Compound, Symmetry, Method, Remark, Debye temperature Θ_D from the average sound velocity [K]
NaHSe, P21/m, CAM-B3LYP, -, 177.2
Ca4Pd4LiZn, C2/m, PBEsol, -, 279.1
Li2RaPbSe4, No. 121, HISS, -, 186.7
RuPtP, No. 216, PBEsol, -, 388.6
KSnP, No. 160, PBEsol, -, 246.9
Ge2TeS2, No. 9, r2SCAN, -, 123.8
B5PAs2Sb2, No. 44, PET-OMat-S (machine-learned potential), -, 581.2
SrPbTeO6, No. 149, PBEsol, -, 332.9
YInGa2N4, No. 156, PBEsol, -, 360.3
InGa2N2As, No. 44, MACE-MPA-0 (machine-learned potential), doubtful: it relaxed to a cell whose proportions differ from the given one's by over 8%, 272.0
stannite Ag2ZnGeS4, -, HSE06, -, 263.8
Cu2HgSnSe2Te2, Fmm2, PET-OMat-S (machine-learned potential), -, 187.8
Tl2SBr2Cl4, No. 139, PET-OMAD-S (machine-learned potential), -, 151.9
Ba3ZrAl2O9, P-3m1, PBEsol, -, 494.8
Ta3Co, No. 123, HSE06, -, 260.0
Rh3AsP, I212121, PET-MAD-S 1.6 (machine-learned potential), -, 268.0
NbZn2, No. 191, HSE06, -, 471.0
Sc6Bi3TeSe2, C2/m, PBEsol, -, 277.0
Ta2AuZn, P4/mmm, HSE06, -, 293.5
ordered K0.5Rb0.5IBr0.5Cl0.5, No. 1, PET-MAD-S 1.6 (machine-learned potential), -, 111.3
Y4Ir2AgAuC2, No. 139, PET-OMat-S (machine-learned potential), -, 303.9
Y4NS3, No. 65, HSE06, -, 459.8
CdZrNi2, No. 123, PBEsol, -, 309.7
Y2La2ON3, No. 6, r2SCAN, -, 481.4